With HSE06 hybrid DFT, we obtain for N on O's site next to a vacancy of O in alpha-quartz SiO2 in P3221 (remark: N_O–v_O(0) is lower with its parts further apart) an association energy (neutral defects, positive means attraction) of 0.09 eV.

With r2SCAN meta-GGA, we obtain for MgIrIn4 in I4/mcm, no. 140 an electric field gradient Vzz at Ir of 8.63 ×10²¹ V/m² and an EFG asymmetry parameter η at the Ir site of 0.00.